DFT results

bare Cu(111) versus β-Si3N4(0001) with 6.0 OH and 6.0 NH per nm², initial uptake of (cyclopentadienyl)tris(dimethylamido)hafnium with no inhibitor, precursor at 10 Pa / transition-state theory on r2SCAN+rVV10 (no better than guessing on published processes) (remark: this method missed its lab check on sticking probabilities; first steps on ideal surfaces, not a film's selectivity; the slab has a lower form; this approach missed its lab check on selectivity; uptake on Cu(111) may be too high; uptake on hydroxylated Si3N4 may be too high) / log10 of the uptake rate on Cu(111) over that on hydroxylated Si3N4 (150 °C) 0.0 / log10 of the uptake rate on Cu(111) over that on hydroxylated Si3N4 (250 °C) -0.1 / log10 of the uptake rate on Cu(111) over that on hydroxylated Si3N4 (350 °C) -0.8